DFT results

ordered Ge0.125Si0.875 (space group #121) ((001) plane strained biaxially by -1.5%, remaining dimensions unchanged) was studied in GGA-PBE, where its energy difference ΔE with respect to the unstrained lattice equals 6.154 meV/atom and its average in-plane stress (σxx + σyy)/2 (tensile > 0) equals -3.229 GPa.

ordered Hf0.25Ti0.75O2 (space group #12) (+3% equibiaxial strain in (100)) was studied in GGA-PBEsol, where its longest Hf bond length in the first coordination shell equals 2.092 angstrom and its ε⊥ (normal to the (100) plane) equals -3.765 %.

Within PBE+U, K3Mn2SbO6 (space group C2/m) is found to have an E_f of -1.95 eV atom⁻¹.

Cd1 In2 Se4 (space group #121) (-1.2% equibiaxial strain in (001)) was studied in GGA-PBEsol, where its energy difference ΔE with respect to the unstrained lattice equals 1.485 meV/atom and its average in-plane stress (σxx + σyy)/2 (tensile > 0) equals -0.680 GPa.

A 2D form of Fe1 Mn1 Te2 (in-plane uniaxial ε = +2%, ⊥ shortest lattice translation) was studied in GGA-PBEsol, where its mean nearest-neighbor separation equals 2.542 angstrom, its thickness between the outermost atoms equals 3.625 angstrom, its shortest Fe–neighbor distance in the first coordination shell equals 2.540 angstrom, its longest Fe bond length in the first coordination shell equals 2.560 angstrom and its in-plane lateral strain equals -2.101 %.

Within GGA-PBEsol, Al1 N5 W4 (space group #87) (under an applied pressure of 3 GPa) is found to have a V/N of 9.7 Å^3/atom.

Within PBE+D3(BJ), body-centered tetragonal ZnO is found to have a calculated smallest direct gap of 0.775 eV. In the lab, ZnO (P63mc) shows a band gap of 3.3 eV (298 K).

Ni1 Pt1 Si1 (space group #216) (under an applied pressure of 10 GPa) was studied in GGA-PBEsol, where its density of states within about 0.2 eV of the Fermi energy equals 0.561 states/eV per atom and its Fermi velocity averaged over the Fermi surface equals 7.089 10⁵ m/s.